With r2SCAN+rVV10, we obtain for AgAlGeTe4 (I-4, #82) a volume per atom of 30.9 Å^3/atom.
Calculations on a (01-15)-oriented surface of NaBa2N (R3m, #160) with r²SCAN yield a surface energy σ of 0.22 J/m2.
Calculations on K2NaAlO3 (C2/m, #12) with r²SCAN yield a G of 26 GPa and a tensile modulus of 67 GPa.
With spin-polarised G0W0@HSE06 (with r2SCAN+U's spin-orbit coupling added), we obtain for Cu3SiO4 (I-42m, #121) an energy separation between spin-up and spin-down conduction band minima from one-shot GW on HSE06 with spin-orbit interaction of 0.00 eV, a G0W0(HSE06) quasiparticle gap including SOC of 1.40 eV and an onset of unoccupied d states measured from EC (G0W0+SOC, HSE06 starting point) of 0.00 eV.
Calculations on La5Ti2O12 (C2/m, #12) with r²SCAN yield a volume per atom of 15.2 Å^3/atom.
With r²SCAN, we obtain for MgBe2Se3 (Fdd2, #43) a magnetic moment per atom of 0.00 Bohr magnetons per atom.
With r²SCAN, we obtain for Bi2FeGaO6 (R3, #146) a bulk elastic modulus of 110 GPa.
With r²SCAN, we obtain for Na2Zn2O3 (P43212, #96) an E_f of -1.58 eV per atom.